Computed values

TiV5C4 in P4/m, #83 | GFN1-xTB (tight binding) | C44: 63.41 GPa | Poisson's ratio (Voigt–Reuss–Hill average): 0.342 | longitudinal wave velocity of the polycrystalline aggregate: 6.357 km/s | polycrystalline transverse sound velocity: 3.116 km/s | Debye temperature derived from elastic moduli: 495.9 K
RhCo3C in Pm-3m | GGA-PBEsol | C44: 71.42 GPa | maximum spin magnetic moment on a single atom: 1.252 μ_B | Poisson's ratio (Voigt–Reuss–Hill average): 0.314 | longitudinal wave velocity of the polycrystalline aggregate: 5.922 km/s | polycrystalline transverse sound velocity: 3.086 km/s | Debye temperature derived from elastic moduli: 471.6 K
GaBN2 in P3m1, #156 | MACE-MPA-0 (machine-learned potential) | C44: 79.94 GPa | Poisson's ratio (Voigt–Reuss–Hill average): 0.322 | Vickers hardness (empirical model): 11.97 GPa | longitudinal wave velocity of the polycrystalline aggregate: 7.639 km/s | polycrystalline transverse sound velocity: 3.912 km/s | Debye temperature derived from elastic moduli: 634.3 K
In4GaP4Sb in R3m, #160 | PET-MAD-S 1.6 (machine-learned potential) | C44: 25.93 GPa | Poisson's ratio (Voigt–Reuss–Hill average): 0.295 | Vickers hardness (empirical model): 4.356 GPa | longitudinal wave velocity of the polycrystalline aggregate: 4.502 km/s | polycrystalline transverse sound velocity: 2.426 km/s | Debye temperature derived from elastic moduli: 271.3 K
SrPb2Te3 in P-3m1, #164 | PET-OMAD-S (machine-learned potential) | C44: 36.07 GPa | Poisson's ratio (Voigt–Reuss–Hill average): 0.268 | longitudinal wave velocity of the polycrystalline aggregate: 3.045 km/s | polycrystalline transverse sound velocity: 1.715 km/s | Debye temperature derived from elastic moduli: 174.4 K
triiron tetraselenide in P63/m, #176 | PET-OMat-S (machine-learned potential) | C44: 31.67 GPa | Poisson's ratio (Voigt–Reuss–Hill average): 0.191 | longitudinal wave velocity of the polycrystalline aggregate: 3.486 km/s | polycrystalline transverse sound velocity: 2.154 km/s | Debye temperature derived from elastic moduli: 267.4 K
CoCuP in F-43m, #216 | optPBE-vdW | C44: 57.44 GPa | Poisson's ratio (Voigt–Reuss–Hill average): 0.354 | longitudinal wave velocity of the polycrystalline aggregate: 5.770 km/s | polycrystalline transverse sound velocity: 2.744 km/s | Debye temperature derived from elastic moduli: 393.8 K
RuIr6Ag3 in P3m1, #156 | MACE-MPA-0 (machine-learned potential) | C44: 39.68 GPa | Poisson's ratio (Voigt–Reuss–Hill average): 0.341 | longitudinal wave velocity of the polycrystalline aggregate: 4.369 km/s | polycrystalline transverse sound velocity: 2.146 km/s | Debye temperature derived from elastic moduli: 289.5 K
UAgSn in P63/mmc, #194 | SevenNet-l3i5 (machine-learned potential) | C44: 42.28 GPa | Poisson's ratio (Voigt–Reuss–Hill average): 0.260 | longitudinal wave velocity of the polycrystalline aggregate: 3.239 km/s | polycrystalline transverse sound velocity: 1.845 km/s | Debye temperature derived from elastic moduli: 218.4 K
LaCeCu2Ge2 in P-6m2, #187 | MACE-MPA-0 (machine-learned potential) | C44: 37.03 GPa | Poisson's ratio (Voigt–Reuss–Hill average): 0.271 | longitudinal wave velocity of the polycrystalline aggregate: 4.052 km/s | polycrystalline transverse sound velocity: 2.272 km/s | Debye temperature derived from elastic moduli: 270.9 K
In2Al3As4Bi in I-4m2, #119 | PET-MAD-S 1.6 (machine-learned potential) | C44: 40.02 GPa | Poisson's ratio (Voigt–Reuss–Hill average): 0.282 | longitudinal wave velocity of the polycrystalline aggregate: 4.376 km/s | polycrystalline transverse sound velocity: 2.410 km/s | Debye temperature derived from elastic moduli: 267.2 K
LaCuS3 in R-3c, #167 | MACE-MPA-0 (machine-learned potential) | C44: 11.76 GPa | highest zone-center phonon frequency of the computed cell: 295.9 1/cm | Poisson's ratio (Voigt–Reuss–Hill average): 0.434 | longitudinal wave velocity of the polycrystalline aggregate: 4.610 km/s | polycrystalline transverse sound velocity: 1.578 km/s | Debye temperature derived from elastic moduli: 198.1 K
LaCu2O4 in I41/a, #88 | SevenNet-l3i5 (machine-learned potential) | C44: 40.53 GPa | Poisson's ratio (Voigt–Reuss–Hill average): 0.366 | longitudinal wave velocity of the polycrystalline aggregate: 5.539 km/s | polycrystalline transverse sound velocity: 2.545 km/s | Debye temperature derived from elastic moduli: 369.7 K
Au4In3Sn2Sb in P3m1, #156 | SevenNet-l3i5 (machine-learned potential) | C44: 5.68 GPa | Poisson's ratio (Voigt–Reuss–Hill average): 0.454 | longitudinal wave velocity of the polycrystalline aggregate: 2.692 km/s | polycrystalline transverse sound velocity: 0.782 km/s | Debye temperature derived from elastic moduli: 90.95 K
Ni2W2Si3Ge in P4mm, #99 | MACE-MPA-0 (machine-learned potential) (remark: doubtful: the cell is unstable against strain in DFT) | C44: 32.61 GPa | Poisson's ratio (Voigt–Reuss–Hill average): 0.430 | longitudinal wave velocity of the polycrystalline aggregate: 4.890 km/s | polycrystalline transverse sound velocity: 1.713 km/s | Debye temperature derived from elastic moduli: 245.3 K
YNi3B2 in P6/mmm, #191 | SevenNet-0 (machine-learned potential) | C44: 100.5 GPa | Poisson's ratio (Voigt–Reuss–Hill average): 0.299 | longitudinal wave velocity of the polycrystalline aggregate: 6.399 km/s | polycrystalline transverse sound velocity: 3.427 km/s | Debye temperature derived from elastic moduli: 510.9 K